DFT results

[RPBE ΔSCF on r2SCAN+rVV10 geometries] clean (111) surface of iridium, surface Ir atom (bonded to 9 Ir, and to 2 C and Co of the adsorbate; 0.2 Å above the adsorbate-free surface's top heavy atom) beside intact adsorbed CoCp2, θ = 0.98 nm⁻² (remark: its lab check passed, but had no case like this; partly dissociated, with a bond stretched by over 18%): Ir 4f7/2 core-level binding energy relative to EF (calibrated against one experimental peak) = 60.61 eV, binding energy offset of the iridium 4f7/2 photoemission peak from the substrate's own peak = -0.19 eV